Within r2SCAN+rVV10, the P21/c phase of HfO2 (clamped to the polar phase's (011) plane at -3% biaxial strain, in its own lowest orientation) is found to have a ρ of 10.090 g cm⁻³ and an effective polar optical phonon frequency of 332 cm^-1.

An O atom (bonded to 2 In and 1 Zn; 3.04 Å from the defect) at an O vacancy (charge +2; the missing O was bonded to 3 In and 1 Zn; nearest metals In at 2.2 Å, In at 2.4 Å, In at 2.8 Å, In at 3.3 Å and Zn at 3.5 Å) in low-density amorphous InGaZnO4 (5.53 g/cm³) was studied in HSE06 on r2SCAN geometries (remark: such values missed their lab check; a learned potential made the glass; includes a lasting rearrangement of the glass), where its ¹⁷O quadrupolar coupling constant C_Q equals 4.86 MHz.

A Hf atom (in C6H15HfN2; bonded to 2 N and C, and to 2 O of the surface) of the adsorbed product of the step O-Hf(NEtMe)3* → O-Hf(NEtMe)(NMeCHMe)* + HNEtMe (earlier: Hf(NEtMe)4 binds at O-H and loses NEtMe as HNEtMe) on α-cristobalite SiO2(101) with 4.9 single silanols per nm² (coverage 0.61 per nm²) was studied in HSE06 ΔSCF on r2SCAN+rVV10 geometries (remark: its lab check passed, but had no case like this; its calibration, in a metal, may not carry over; the product may have lower forms; less sure for a transition metal in a compound), where its Hf 4f7/2 BE (vs. E_vac of the adsorbate-free surface, one-point calibration to experiment) equals 20.83 eV.

Within PBEsol ΔSCF on HSE06 geometries, a Si atom (bonded to 4 C at 1.78 to 1.89 Å; 2.6 Å from the defect's centre; 3.6 Å into the 4H-SiC from the interface at the C face (000-1) of 4H-SiC) at interstitial C (charge 0; spin moment 2 μB; 6.1 Å into the 4H-SiC from the interface at the C face (000-1) of 4H-SiC) in a stack of SiO2 on the polar faces of 4H-SiC (remark: atoms' shifts narrowly missed their lab check; one small model of the interface; the frozen core made Si's shifts 12% too large in test molecules) is found to have a Si 2p binding-energy shift excluding final-state screening, vs. the same atom with no defect of -0.42 eV and a final-state term of ΔEB(Si 2p) relative to the same atom in the defect-free model of -0.03 eV.

The band of the bend of GeH bonded to Ge and two Si (2 modes per cell) at the reacting site after the step SiH2Cl2(g) → SiHCl2* + H* (at the two atoms of one dimer (bare Ge and bare Ge)) on pristine Si(001)(2×1) (2.4 nm² cell) was studied in rev-vdW-DF2 (remark: not checked against measurements; the product may have lower forms), where its surface-normal component of the infrared intensity per cell equals 0.1 km/mol.

Within r2SCAN+SOC + Boltzmann transport with a constant mean free path, CaZn2Ge2 in I4/mmm (r2SCAN structure) (remark: the same calculation in r2SCAN missed its lab check) is found to have an apparent charge-carrier density from the modulus of the mean Hall constant at 295 K of 5.65 ×10²² cm⁻³ and a μH(295 K) per nm of mean free path of 0.461 cm2/V·s.

Within r2SCAN on r2SCAN+rVV10 geometries, a surface Ru atom (bonded to 9 Ru, and to Hf and Br of the adsorbate; level with the adsorbate-free surface's top heavy atom; one of 4 alike) beside intact adsorbed HfBr4 on bare Ru(0001) (coverage 0.99 per nm²) is found to have a Bader effective charge of ruthenium in the ground state of -0.17 e, a Bader charge of Ru with the core hole (hole charge included) of -0.42 e and a difference between the highest and lowest initial-state Ru 3d5/2 shifts of like atoms of 0.19 eV.

A Cl atom (bonded to Sn; Cl-Sn 2.34 Å; one of 2 alike) of intact adsorbed SnCl4 on Al2O3 (amorphous, 7.2 surface OH per nm²) (coverage 0.90 per nm²) was studied in r2SCAN ΔSCF on r2SCAN+rVV10 geometries (remark: its lab check passed, but had no case like this; one small patch, and a learned potential made the glass; the surface is metastable, as it has a lower form), where its Cl 2p3/2 BE (vs. E_vac of the adsorbate-free surface, one-point calibration to experiment) equals 203.43 eV.